DFT results

amorphous mixed oxide of indium, gallium and zinc in the atomic proportions 4:1:1, O atom (bonded to 1 In, 1 Ga and 1 Zn; 3.85 Å from the defect) at an O vacancy (charge +2; the missing O was bonded to 2 In and 1 Ga; nearest metals In at 2.3 Å, Ga at 2.6 Å, In at 2.8 Å, Zn at 3.0 Å and In at 3.8 Å)
functional: DFT-r2SCAN
remark: not checked against measurements; a learned potential made the glass; without the cell's charged background, about 0.2 eV higher per unit of positive charge; with the core hole its sign may differ
initial-state O 1s binding-energy shift (relative to its element's mean in the defect-free film): 0.28 eV
initial-state O 1s binding-energy shift (relative to the same atom without the defect): -0.05 eV